- bare Cu(111) versus methylated amorphous SiO2 (a model of SiOCH), with 2.8 Si-CH3 and 1.4 OH per nm², initial uptake of RuO4 after the inhibitor butanoic acid (100 Pa; a full layer wherever it stays), precursor at 10 Pa: transition-state theory on optB88-vdW//r²SCAN+rVV10 (no better than guessing on published processes) (remark: r2SCAN+rVV10 missed its lab check on sticking probabilities; first steps on ideal surfaces, not a film's selectivity; one patch of a glass that a learned potential made; the limits are for a further step that takes 1 s or no time; the slab may have a lower form; this approach missed its lab check on selectivity; uptake on Cu(111) is rough; uptake on SiOCH may be too low) lower bound on the uptake rate on Cu(111) relative to that on SiOCH at 250 °C, as log10 -1.1, lower bound on the uptake rate on Cu(111) relative to that on SiOCH at 350 °C, as log10 -1.0, upper bound of log_10(r_Cu(111)/r_SiOCH), r = uptake rate, at 250 °C 0.5, upper bound of log_10(r_Cu(111)/r_SiOCH), r = uptake rate, at 350 °C 2.5